1. Y2AgZn16 [R3m], (01-11) surface: DFT (r2SCAN) γ_surf 1.25 J/m²
2. Ag3Al [R3, no. 146], (11-23) surface: DFT (r2SCAN) γ_surf 1.20 J/m²
3. ZrTi2Ni [Cmcm], (010) surface, no spin: DFT (r2SCAN) γ_surf 2.20 J/m²
4. RbSm(CO3)2 [C2/c, no. 15], (10-1) surface: r²SCAN+rVV10 γ_surf 0.60 J/m²
5. β-NaFeO2-type MgSnN2, (110) surface: DFT (r2SCAN) γ_surf 1.77 J/m²
6. Ca3Ga4O9 [Cmm2, no. 35], (110) surface: DFT (r2SCAN) γ_surf 1.35 J/m²
7. SnV6O12 [R-3, no. 148], (10-11) surface: DFT (r2SCAN) γ_surf 0.92 J/m²
8. cristobalite-type PON [I2_12_12_1, no. 24], (001) surface: r²SCAN+rVV10 γ_surf 1.61 J/m²
9. Al4SiO8 [C2/m, no. 12], (001) surface: DFT (r2SCAN) γ_surf 1.23 J/m²
10. CoCuAl3 [P3m1, no. 156], (0001) surface, no spin: DFT (r2SCAN) γ_surf 1.83 J/m²
11. Tm3PbC [Pm-3m, no. 221], (100) surface: DFT (r2SCAN) γ_surf 1.06 J/m²
12. pyrite-type GeN2 [Pa-3, no. 205], (100) surface: DFT (r2SCAN) γ_surf 1.89 J/m²